Simulation summary

Within r²SCAN+D3(BJ), SrCaPd2Ga (P2) (2 + 2 superlattice) (remark: doubtful: it includes the strain energy of another functional's geometry) is found to have an enthalpy of formation of -0.74 eV per atom. A sheet of TaSe$_2$ (tantalum diselenide) (parallel-stacked bilayer, Se on top of Ta) was studied in HSE06+D3(BJ), where its workfunction equals 4.75 eV. Within r²SCAN, Au2InSn (P-3m1) (2 + 2 superlattice) is found to have a V/N of 22.5 Å3/atom. Nb$_2$CrIr (P4/mmm, #123) was studied in MACE-MPA-0 (machine-learned potential), where its second-order elastic constant C$_{44}$ equals 50.60 GPa, its highest zone-center phonon frequency of the computed cell equals 263.2 cm⁻¹, its Poisson's ratio (Hill) equals 0.403, its speed of sound (longitudinal, polycrystalline) equals 5.114 km s⁻¹, its isotropic aggregate V$_S$ equals 2.065 km s⁻¹ and its Debye temperature from elastic constants equals 278.6 K. Sn$_6$TeSe (Pmmm, #47) (1/1 SL) was studied in r²SCAN, where its enthalpy of formation equals -0.07 eV per atom. CoAgCu$_4$ (Amm2, #38) (1/1 SL) was studied in HISS, where its density of states N(E) averaged over approximately E$_F$ ± 0.4 eV equals 0.222 states/eV per atom, its near-E$_F$ spin polarization equals -1.71 % and its largest single-site spin moment (m$_{max}$) equals 1.927 Bohr magnetons. Within WC, FePdNi$_2$ (P4/mmm, #123) is found to have a magnetization M of 1.16 μB per atom. Within PBEsol, VCoGe$_2$ (P4/nmm, #129) is found to have a V/N of 13.2 Å3/atom.